First-principles data

Q: What does r²SCAN+rVV10 give for LuCrSe3 (space group R3c)?
A: The effective hole mass mh* along the direction of largest mass is 0.68 m_0, the splitting between the top two valence bands at the VBM is 0.28 eV, the minimum energy separation to the next conduction band for states near the CBM is 0.36 eV and the minimum VB1–VB2 splitting over states near the VBM is 0.19 eV.

Task: estimate the r²SCAN+rVV10 result for LiAg3Br4 (space group Pm-3m, No. 221).
Answer: effective hole mass mh* along the direction of largest mass 0.73 m_0, splitting between the top two valence bands at the VBM 0.00 eV, minimum energy separation to the next conduction band for states near the CBM 0.67 eV, minimum VB1–VB2 splitting over states near the VBM 0.00 eV, maximum electron or hole effective mass over all directions 0.73 m_0 and heavier of the conduction- and valence-band DOS masses 2.46 m_0